In$_{2}$Ga$_{2}$N$_{3}$As (Cm, #8) by GGA-PBEsol => S-wave velocity of the polycrystalline material 2.636 km s⁻¹, Debye characteristic temperature from elastic data 349.6 K
Cr$_{2}$Ag$_{2}$SbS$_{6}$ (C2/m, #12) by r2SCAN meta-GGA => S-wave velocity of the polycrystalline material 1.830 km s⁻¹, Debye characteristic temperature from elastic data 217.1 K
ordered ZrSi$_{1.25}$Ge$_{0.75}$ (Cm, #8) by SevenNet-l3i5 (machine-learned potential) => S-wave velocity of the polycrystalline material 3.239 km s⁻¹, Debye characteristic temperature from elastic data 413.8 K
Y$_{4}$Sb$_{2}$PBi (P4/mmm, #123) by PET-OMat-S (machine-learned potential) => S-wave velocity of the polycrystalline material 2.386 km s⁻¹, Debye characteristic temperature from elastic data 257.9 K
AgAu$_{3}$Sn$_{4}$Sb$_{4}$ (silver gold tin antimonide) (P$\bar{4}$3m, #215) by AM05 => S-wave velocity of the polycrystalline material 0.890 km s⁻¹, Debye characteristic temperature from elastic data 102.7 K
TiMoW4PtAl (Pm) by r2SCAN meta-GGA => S-wave velocity of the polycrystalline material 2.751 km s⁻¹, Debye characteristic temperature from elastic data 367.2 K
Fe$_{2}$Co$_{7}$Si$_{3}$ (iron cobalt silicide) (Immm, #71) by SevenNet-0 (machine-learned potential) => S-wave velocity of the polycrystalline material 2.542 km s⁻¹, Debye characteristic temperature from elastic data 384.6 K
Ta-Nb-W compound TaNb$_{5}$W (Cm, #8) by PET-OMAD-S (machine-learned potential) => S-wave velocity of the polycrystalline material 1.664 km s⁻¹, Debye characteristic temperature from elastic data 217.3 K